Computed values

Compound	System	Method	Remark	Infrared intensity (per cell, field normal to the surface) [km/mol]
α-cristobalite SiO2(101) with 4.9 single silanols per nm²	band of the bend of OH bonded to Hf (mixed with the bend of OH bonded to Hf and Si; Hf-O stretch of OH bonded to Hf; the lower in wavenumber of 2 such; one mode per cell) at the reacting site after the step Hf-O-H* + SiMe3(NMe2) → Hf-O-SiMe3* + HNMe2 (earlier: HfCl4 binds at O-H and loses Cl as HCl, then H2O replaces the grafted group's Cl with OH, releasing HCl (three times)), 1.6 nm² cell	DFT (PBEsol)	not checked against measurements; another conformer than in r2SCAN+rVV10; a dipole slope is far from the other methods'; the product may have lower forms; less sure, as it couples to atoms that were held	9.6